Task: estimate the rev-vdW-DF2//r2SCAN+rVV10 result for the reaction I(g) → I(surface) on Al(110) surface carrying 13.3 adsorbed iodine atoms per nm², with no termination before adsorption (periodic surface cell, 0.90 nm² in area) (remark: r2SCAN+rVV10 missed its lab check; a rebuilt layer, which a real surface needn't reach).
Answer: average reaction energy from zero to this coverage -2.31 eV

Q: What does HSE06 hybrid DFT give for interstitial H near the interface of pseudomorphic Ge on Si(001) (2.7 Å into the Si from interface 1, bonded to 1 Ge + 1 Si at charge +1, bonded to 1 Si at charge -1) (remark: one site in one model)?
A: The net magnetic moment (spin only) in charge state 0 is 1 μ_B, the length of the shortest bond formed by the H atom, with Si, charge state 0 is 1.626 Å, the intrinsic atomic orbital charge, H atom, q = 0 is -0.11 e and the largest Hirshfeld-projected spin on any one atom, an Si atom, charge state 0 is 0.18 μ_B.

Q: What does rev-vdW-DF2 give for Cl(ads) on Mo(110) predosed with O to 5.3 atoms per nm² (slab area 1.12 × 10⁻¹⁴ cm² per cell)?
A: The Bader charge on the adsorbate (net) is -0.55 e, the change in work function due to adsorption is 0.05 eV and the largest harmonic frequency of the adsorbed species is 242 cm-1.

Task: estimate the ωB97M-V//ωB97X-D3(BJ) result for the dissociation of rearranged CoCl2Br⁺ into CoCl2 and Br⁺ in the gas phase (remark: not checked against measurements).
Answer: dissociation energy (T = 0 K) 2.62 eV

Q: What does CCSD(T) with measured sublimation enthalpies and rev-vdW-DF2's formation energy of the solid give for the reaction Ru(CO)5(g) + 6 Al(C2H5)3(g) → RuAl6(s) + 9 C2H4(g) + 9 C2H6(g) + 5 CO(g)?
A: The ΔH_rxn(298 K) is 0.41 eV.

Task: estimate the HSE06 hybrid DFT result for a missing Si atom close to the Si3N4/Si(001) heterointerface (4-fold Si-coordinated site in Si, 9.3 Å away from interface 2, EF = EV(Si), μ from elemental Si) (remark: one site in one model; a nearby site is lower; a lower state of another sort isn't counted; the defect moves or rebonds away from this site; not checked against measurements).
Answer: defect formation energy in charge state -1 4.86 eV

Q: What does r2SCAN meta-GGA give for the Σ11 (77-1)/(-5-57)[1-10] asymmetric tilt grain boundary in diamond-cubic C (remark: from thin grains and few k-points, so it can be tenths of an eV off; the two grains' band edges are offset, which narrows the gap; a lower structure may exist)?
A: The E_HOMO − E_VBM,bulk is -0.31 eV and the lowest empty level referenced to the bulk CBM is -0.36 eV.

Q: What does a collision-limit estimate on PBE0-D3(BJ) give for the gas-phase reaction IrH(PF3)4 → Ir(PF3)4 + H (remark: not checked against measurements)?
A: The common logarithm of an upper bound on the high-pressure-limit rate constant in s⁻¹ at 200 °C is -19.1, the common logarithm of an upper bound on the high-pressure-limit rate constant in s⁻¹ at 300 °C is -12.6 and the common logarithm of an upper bound on the high-pressure-limit rate constant in s⁻¹ at 400 °C is -8.0.

Task: estimate the CCSD(T)//ωB97X-D3(BJ) result for O atom elimination from ReO2F upon gas-phase electron capture to leave the ReOF⁻ anion (remark: not checked against measurements; some of this molecule's thresholds have a large triples correction).
Answer: reaction threshold energy from thermochemistry at 0 K 4.64 eV

Task: estimate the HSE06 hybrid DFT result for Ge on Si's site in alpha-quartz SiO2 (P3221) (charge -1, spin 1/2, about C1 symmetry, nucleus: O with 2 Si at 1.60 to 1.63 Å, 3.29 Å from the atom with the most spin) (remark: a lower, rearranged state exists).
Answer: isotropic hyperfine interaction with the oxygen-17 nucleus -14.3 MHz, ¹⁷O anisotropic HFCC A_aniso (A∥ = A_iso + 2A_aniso) -1.14 MHz, eQV_zz/h at the ¹⁷O nucleus -5.67 MHz, nuclear quadrupole coupling asymmetry η 0.15, ∫(ρ↑ − ρ↓) dV over the atom's Voronoi cell 0.024 electrons and s contribution to the site's PAW-sphere spin magnetisation 0.002 electrons

Task: estimate the r2SCAN+rVV10//rev-vdW-DF2 result for the reaction TaBr2* + H* → TaBr* + HBr* on Al-terminated Al3Ta(110) (remark: this method puts whole depositions too far uphill).
Answer: reaction energy relative to isolated adsorbed species, without coadsorbate interactions 1.81 eV

Task: estimate the scalar-relativistic r2SCAN result for an isolated neutral Rb–Hg atom pair (lowest electronic state found, unrestricted calculation).
Answer: 2M_S at R = 1.4 Å 1, 2M_S at R = 1.5 Å 1, 2M_S at R = 1.6 Å 1, 2M_S at R = 1.8 Å 1, 2M_S at R = 2 Å 1 and 2M_S at R = 2.2 Å 1

Task: estimate the optB86b-vdW result for parallel bilayer InSe with AbbA BccB stacking (out-of-plane pressure of 2 GPa, stacking labeled bottom to top, anions in uppercase) (remark: not checked against measurements; sensitive to the choice of valence shells).
Answer: interlayer distance between facing atomic planes 2.722 Å

Task: estimate the r2SCAN+rVV10 result for rutile-type TiO2 with 6 Hf substituted for Ti per 8 formula units (single stress-free SQS cell, Cm) (remark: not checked against measurements).
Answer: average bond length dav of Ti 1.966 Å, shortest Ti bond length 1.880 Å, effective coordination number of Ti 5.6, maximum titanium offset with respect to its site in the ideal structure 0.15 Å, average bond length dav of Hf 2.077 Å and shortest Hf bond length 2.049 Å

Q: What does HSE06 hybrid DFT give for Si self-diffusion along the Σ9 (221)[1-10] symmetric tilt grain boundary in diamond-cubic Si (charge state q = 0) (remark: not checked against measurements; not relaxed in its magnetic state; a lower path may exist)?
A: The Em^vac along [1-10] for Si is 0.69 eV and the Em^vac along [11-4] for Si is 1.08 eV.

Task: estimate the transition-state theory on optB88-vdW//r2SCAN+rVV10 result for the reaction MoO2Cl2 → MoO2Cl* + Cl* at a full inhibitor layer of butanal (bound by butanal → C4H7O* + ½ H2; 3.8 per nm²), less one molecule per cell, on Ru(0001) (clean surface) (1.57 nm² surface unit cell, gas-phase pressure of 10 Pa) (remark: not checked against measurements; the inhibitors move aside, over an unknown barrier; the product can fall back, so it assumes a further step that takes 1 s; with estimated vibrations).
Answer: base-10 logarithm of the per-site net rate in s⁻¹ at 250 °C, assuming no competing reactions -0.6, base-10 logarithm of the per-site net rate in s⁻¹ at 400 °C, assuming no competing reactions -0.5 and base-10 logarithm of the per-site net rate in s⁻¹ at 550 °C, assuming no competing reactions -0.4

Task: estimate the PBE0-D3(BJ)//ωB97X-D3(BJ) result for the gas-phase dissociative electron attachment e⁻ + WFCl3 → WFCl2⁻ + Cl (remark: not checked against measurements; a ground state's spin is unsure).
Answer: reaction threshold energy from thermochemistry at 0 K 2.34 eV

Q: What does r2SCAN+rVV10 give for Ta,N-codoped polar orthorhombic Hf0.5Zr0.5O2 (Pca2₁) with Ta on 3.12% of cation sites and N on 1.56% of anion sites (σ = 0, Zr16Hf15TaO63N SQS (one configuration), homogeneous P reversal through P4_2/nmc)?
A: The mean distance moved by the anions relative to the cations is 0.570 Å and the Z* of an anion averaged over its travel is -1.96 e.

Q: What does HSE06 hybrid DFT give for a Zn-on-In antisite in monoclinic IGZO (InGaZnO4) (P2/m, No. 10) (cations ordered, In site, first shell of 6 O with mean distance 2.19 Å, m_tot = 1 μB at q = 0 and 0 μB at q = -1, metastable (not lowest-energy) state at q = -1) (remark: from an extrapolated curve; such values missed their lab check)?
A: The Franck–Condon shift dFC in charge state 0, from the geometry of charge state -1 is 0.56 eV and the Huang–Rhys factor S for relaxation in charge state 0 from the geometry of charge state -1 is 12.

Q: What does r2SCAN meta-GGA give for a Ga atom (bonded to 4 O at 1.85 to 1.91 Å) in amorphous mixed oxide of indium, gallium and zinc in the atomic proportions 1:2:1 (defect-free quenched configuration #3) (remark: such values missed their lab check; a learned potential made the glass)?
A: The ⁷¹Ga quadrupolar coupling constant C_Q is 18.9 MHz and the asymmetry parameter of the nuclear quadrupole interaction is 0.63.

Q: What does r2SCAN meta-GGA give for a free-standing 1.9 nm thick (110) film of RuAl (Pm-3m) (9 atomic layers, with 7.9 O atoms/nm² adsorbed in an ordered layer on the top face) (remark: not checked against measurements; magnetic here, unlike the bulk, perhaps spuriously)?
A: The energy of adsorption per oxygen atom from 1/2 O2, negative when bound, neglecting zero-point vibrations is -3.31 eV.

Q: What does ωB97M-V//ωB97X-D3(BJ) give for the gas-phase dissociation SiMe2(NEt2)⁻ → SiMe2 + NEt2⁻ (remark: not checked against measurements)?
A: The dissociation energy (T = 0 K) is 3.02 eV.

Task: estimate the rev-vdW-DF2 result for CH2CC on the silicon-terminated PtSi(011) surface, Miller index referred to axes b < a < c.
Answer: closest C(ads)–Si(surf) contact 1.82 Å, longest C–C bond in the adsorbed species 1.43 Å and C–H bond distance in the adsorbate 1.10 Å

Task: estimate the r2SCAN meta-GGA result for Na interstitial migration in zircon-type hafnium orthosilicate (path: the lowest for long-range travel along one line, charge +1) (remark: not checked against measurements).
Answer: minimum eigenvalue of ΔPij = Pij(saddle) − ⟨Pij(ground state)⟩, averaged over orientations, P being the elastic dipole tensor (positive for expansion) -1.6 eV, ΔP2 (ΔP1 ≤ ΔP2 ≤ ΔP3), principal values of the saddle-point elastic dipole minus the orientation-averaged ground-state dipole, positive = expansive 1.2 eV and largest principal value of the saddle-point elastic dipole tensor relative to the orientationally averaged ground-state dipole tensor (positive for lattice expansion) 2.1 eV

Q: What does ωB97M-V//PBE0-D3(BJ) give for the gas-phase reaction InHI2 → InI2 + H (remark: not checked against measurements)?
A: The enthalpy of bond dissociation at 298 K is 270.3 kJ mol⁻¹, the G(products) − G(reactants) at 298 K and 1 bar is 236 kJ mol⁻¹, the G(products) − G(reactants) at 500 K and 1 bar is 212 kJ mol⁻¹ and the G(products) − G(reactants) at 700 K and 1 bar is 189 kJ mol⁻¹.

Q: What does PBEsol on HSE06 geometries give for a Ga-on-N antisite in gallium(III) nitride (GaN) (charge +1, spin 3/2, about C3v symmetry, nucleus: Ga with 3 N at 1.92 Å and 1 Ga at 2.34 Å, 2.34 Å from the atom with the most spin) (remark: the isotropic part lacks core polarization)?
A: The Fermi contact term for ⁶⁹Ga is 63.0 MHz and the b(⁶⁹Ga) (axial hf term, A∥ = a + 2b) is 22.4 MHz.

Q: What does r2SCAN+rVV10 give for Y-doped anatase TiO2 with 2 Y substituting for Ti and 1 oxygen vacancy per 24 formula units (most stable configuration found, stress-free, Pm symmetry) (remark: not checked against measurements)?
A: The shortest lattice parameter is 3.792 Å, the second-longest unit-cell edge is 3.796 Å, the max(a, b, c) is 9.803 Å, the volume per f.u. is 35.28 Å³ and the maximum atomic displacement from ideal positions is 0.60 Å.

Task: estimate the PBE0-D3(BJ) result for the gas-phase reaction Al(CF3)3 → Al(CF3)2 + CF3.
Answer: r(Al-C), leaving ligand, reactant geometry 2.020 Å, total Mayer-Wiberg bond order to the leaving ligand 0.76, relaxed stretching force constant of the bond being broken 204 N/m, atoms-in-molecules (AIM) charge on the leaving ligand in the reactant -0.76 e and vertical electronic dissociation energy (unrelaxed fragments) 318 kJ mol⁻¹

Q: What does PBEsol on r2SCAN geometries give for Nb substituting for Sc at the (111) superlattice intrinsic stacking fault (SISF) in cubic scandium trialuminide (Al3Sc) (Pm-3m, No. 221) (displacement vector 1/3[-1-12]) (remark: not checked against measurements; the reference site may not be converged)?
A: The segregation energy at the site closest to the fault plane (negative = bound) is 0.031 eV and the ΔE_seg (most favorable site near the fault, negative = segregation favored) is -0.050 eV.

Q: What does LAK on r2SCAN geometries give for an O atom (bonded to 2 In and 2 Zn; 3.08 Å from the defect) at an O vacancy holding one H (charge +1; as H on metal; the missing O was bonded to 2 In, 1 Ga and 1 Zn; nearest metals Ga at 2.0 Å, In at 2.3 Å, In at 2.5 Å, Zn at 2.5 Å and In at 3.4 Å) in amorphous mixed oxide of indium, gallium and zinc in the atomic proportions 5:1:3 (remark: such values missed their lab check; a learned potential made the glass)?
A: The ¹⁷O QCC (C_Q) is 2.09 MHz.

Task: estimate the DFT (PBEsol) result for Sc-substituted GaN in the layered hexagonal phase, kept flat, with Sc at 8.33% cation-site occupancy (film constrained in plane to the (0001) net of the wurtzite phase, equibiaxial strain -2%, alloy modeled by one Ga44Sc4N48 SQS) (remark: not checked against measurements).
Answer: ΔE relative to the wurtzite film 590.0 meV per formula unit

Task: estimate the PBEsol ΔSCF on r2SCAN+rVV10 geometries result for a surface Al atom (bonded to 6 Ni and 2 Al, and to N of the adsorbate; 0.4 Å above the adsorbate-free surface's top heavy atom; one of 2 alike) beside intact adsorbed Zr(NMe2)4 on pristine NiAl (110) facet (θ = 1.08 nm⁻²) (remark: its lab check passed, but had no case like this).
Answer: XPS chemical shift of Al 2p3/2 from the substrate component 0.20 eV